Simulation summary

zinc-blende Ge0.5Si0.5, sulfur-on-germanium substitution by hybrid DFT (HSE06) (remark: unreliable, as a larger cell changes the relaxation energy greatly) -> relaxation energy (electron capture at charge +2) 0.10 eV, mean phonon energy (electron capture at charge +2) 34 meV
beta-Si3N4, vacant nitrogen site complexed with a hafnium-on-silicon substitution, 3-fold Si-coordinated N site, mean distance 1.73 Å, total magnetic moment 1 μB for q = 0 and 0 μB for q = -1 by DD-r2SCAN (remark: such values missed their lab check) -> relaxation energy (charge 0, from the geometry of charge -1) 0.79 eV, Huang Rhys factor (charge 0, from the geometry of charge -1) 15, effective phonon energy (charge 0, along the 0/-1 configuration coordinate) 42 meV, relaxation energy (charge -1, from the geometry of charge 0) 0.80 eV, Huang Rhys factor (charge -1, from the geometry of charge 0) 15, effective phonon energy (charge -1, along the 0/-1 configuration coordinate) 44 meV
alpha-Al2O3, vacant oxygen site complexed with a nitrogen-on-oxygen substitution, N↑ − N↓ equivalent to 1 μB at q = 0 and 0 μB at q = -1 by DFT (r2SCAN) (remark: such values missed their lab check) -> relaxation energy (charge 0, from the geometry of charge -1) 1.60 eV, Huang Rhys factor (charge 0, from the geometry of charge -1) 27, effective phonon energy (charge 0, along the 0/-1 configuration coordinate) 52 meV, relaxation energy (charge -1, from the geometry of charge 0) 1.55 eV, Huang Rhys factor (charge -1, from the geometry of charge 0) 26, effective phonon energy (charge -1, along the 0/-1 configuration coordinate) 51 meV
GaN, vacant gallium site complexed with a silicon-on-gallium substitution, N↑ − N↓ equivalent to 2 μB at q = 0 and 1 μB at q = -1 by HISS (remark: the spin is unsure; such values missed their lab check) -> relaxation energy (charge 0, from the geometry of charge -1) 0.71 eV, Huang Rhys factor (charge 0, from the geometry of charge -1) 16, effective phonon energy (charge 0, along the 0/-1 configuration coordinate) 38 meV, relaxation energy (charge -1, from the geometry of charge 0) 0.74 eV, Huang Rhys factor (charge -1, from the geometry of charge 0) 16, effective phonon energy (charge -1, along the 0/-1 configuration coordinate) 41 meV
bixbyite In2O3 [Ia-3], hydrogen interstitial complexed with a carbon-on-oxygen substitution, N↑ − N↓ equivalent to 1 μB at q = +2 and 0 μB at q = +1 by DD-r2SCAN (remark: it has rearranged away from the named sites; one charge is never the lowest (negative U); a lower electronic state was found; such values missed their lab check) -> relaxation energy (charge +2, from the geometry of charge +1) 1.05 eV, Huang Rhys factor (charge +2, from the geometry of charge +1) 31, effective phonon energy (charge +2, along the +2/+1 configuration coordinate) 30 meV, relaxation energy (charge +1, from the geometry of charge +2) 1.10 eV, Huang Rhys factor (charge +1, from the geometry of charge +2) 30, effective phonon energy (charge +1, along the +2/+1 configuration coordinate) 33 meV
m-HfO2, hydrogen interstitial complexed with a tin-on-hafnium substitution, M_tot = 1 μ_B at q = 0, M_tot = 0 μ_B at q = -1, metastable state at q = 0 by DD-r2SCAN (remark: one charge is never the lowest (negative U); it has rearranged away from the named sites; such values missed their lab check) -> relaxation energy (charge 0, from the geometry of charge -1) 1.72 eV, relaxation energy (charge -1, from the geometry of charge 0) 1.97 eV
AlN, antimony-on-nitrogen substitution, N↑ − N↓ equivalent to 2 μB at q = +2 and 1 μB at q = +1 by HISS (remark: the spin is unsure; such values missed their lab check) -> relaxation energy (charge +2, from the geometry of charge +1) 0.69 eV, Huang Rhys factor (charge +2, from the geometry of charge +1) 12, effective phonon energy (charge +2, along the +2/+1 configuration coordinate) 48 meV, relaxation energy (charge +1, from the geometry of charge +2) 0.73 eV, Huang Rhys factor (charge +1, from the geometry of charge +2) 12, effective phonon energy (charge +1, along the +2/+1 configuration coordinate) 50 meV
ordered Hf0.5Zr0.5O2 [Pc], vacant oxygen site complexed with a silicon-on-hafnium substitution, O site, 2 Hf + 2 Zr neighbours at a mean 2.19 Å, net moment 1 μB at charge +1 and 0 μB at charge 0, metastable form at charge 0 by hybrid DFT (HSE06) (remark: one charge is never the lowest (negative U); such values missed their lab check) -> relaxation energy (charge +1, from the geometry of charge 0) 0.90 eV, Huang Rhys factor (charge +1, from the geometry of charge 0) 23, effective phonon energy (charge +1, along the +1/0 configuration coordinate) 31 meV, relaxation energy (charge 0, from the geometry of charge +1) 0.84 eV, Huang Rhys factor (charge 0, from the geometry of charge +1) 22, effective phonon energy (charge 0, along the +1/0 configuration coordinate) 31 meV
antiferrodistortive TiSrO3, ruthenium-on-titanium substitution, N↑ − N↓ equivalent to 2 μB at q = +2 and 3 μB at q = +1 by HISS (remark: depends on the cell's size; may include a distortion of the host itself; such values missed their lab check) -> relaxation energy (charge +2, from the geometry of charge +1) 0.86 eV, Huang Rhys factor (charge +2, from the geometry of charge +1) 16, effective phonon energy (charge +2, along the +2/+1 configuration coordinate) 45 meV, relaxation energy (charge +1, from the geometry of charge +2) 0.93 eV, Huang Rhys factor (charge +1, from the geometry of charge +2) 17, effective phonon energy (charge +1, along the +2/+1 configuration coordinate) 46 meV
rutile (TiO2), gold-on-titanium substitution, net spin moment of 1 μB for the 0 charge state and 0 μB for the -1, metastable (not ground-state) structure at 0 and -1 by DFT (r2SCAN) (remark: one charge is never the lowest (negative U); depends on the cell's size; a lower state was found; such values missed their lab check) -> relaxation energy (charge 0, from the geometry of charge -1) 0.90 eV, Huang Rhys factor (charge 0, from the geometry of charge -1) 23, effective phonon energy (charge 0, along the 0/-1 configuration coordinate) 32 meV, relaxation energy (charge -1, from the geometry of charge 0) 0.85 eV, Huang Rhys factor (charge -1, from the geometry of charge 0) 20, effective phonon energy (charge -1, along the 0/-1 configuration coordinate) 35 meV
Cu2O [Pn-3m], Mg on Cu's site, net spin 1 μB at charge 0 and 0 μB at charge -1, in a metastable form at charge -1 by HISS (remark: it has rearranged away from the named sites; such values missed their lab check) -> relaxation energy (charge 0, from the geometry of charge -1) 0.31 eV
MgO [Fm-3m], Ni on Mg's site, net spin 1 μB at charge +1 and 2 μB at charge 0 by DFT (r2SCAN) (remark: from an extrapolated curve; such values missed their lab check) -> relaxation energy (charge +1, from the geometry of charge 0) 1.13 eV, Huang Rhys factor (charge +1, from the geometry of charge 0) 17
monoclinic ZrO2 [P21/c], iron-on-zirconium substitution, N↑ − N↓ equivalent to 6 μB at q = +2 and 5 μB at q = +1 by hybrid DFT (HSE06) (remark: from an extrapolated curve; such values missed their lab check) -> relaxation energy (charge +2, from the geometry of charge +1) 1.03 eV, Huang Rhys factor (charge +2, from the geometry of charge +1) 25
ZnGaInO4 [P2/m], vacant indium site complexed with antisite gallium on the zinc sublattice, cations ordered, In site, first shell of 6 O with mean distance 2.19 Å, m_tot = 2 μB at q = 0 and 1 μB at q = -1 by HISS (remark: one charge is never the lowest (negative U); the same atoms are lower as another defect; such values missed their lab check) -> relaxation energy (charge 0, from the geometry of charge -1) 1.44 eV, Huang Rhys factor (charge 0, from the geometry of charge -1) 48, effective phonon energy (charge 0, along the 0/-1 configuration coordinate) 27 meV, relaxation energy (charge -1, from the geometry of charge 0) 1.55 eV, Huang Rhys factor (charge -1, from the geometry of charge 0) 45, effective phonon energy (charge -1, along the 0/-1 configuration coordinate) 31 meV
Si, oxygen interstitial complexed with a substitutional zinc atom, M_tot = 0 μ_B at q = 0, M_tot = 1 μ_B at q = -1, metastable state at q = 0 by DD-r2SCAN (remark: such values missed their lab check) -> relaxation energy (charge 0, from the geometry of charge -1) 0.28 eV, Huang Rhys factor (charge 0, from the geometry of charge -1) 21, effective phonon energy (charge 0, along the 0/-1 configuration coordinate) 13 meV, relaxation energy (charge -1, from the geometry of charge 0) 0.33 eV, Huang Rhys factor (charge -1, from the geometry of charge 0) 21, effective phonon energy (charge -1, along the 0/-1 configuration coordinate) 16 meV
rhombohedral LaAlO3 [R-3c], Cr on Al's site, net spin 1 μB at charge +2 and 2 μB at charge +1 by hybrid DFT (HSE06) (remark: such values missed their lab check) -> relaxation energy (charge +2, from the geometry of charge +1) 0.83 eV, Huang Rhys factor (charge +2, from the geometry of charge +1) 16, effective phonon energy (charge +2, along the +2/+1 configuration coordinate) 42 meV, relaxation energy (charge +1, from the geometry of charge +2) 0.89 eV, Huang Rhys factor (charge +1, from the geometry of charge +2) 17, effective phonon energy (charge +1, along the +2/+1 configuration coordinate) 43 meV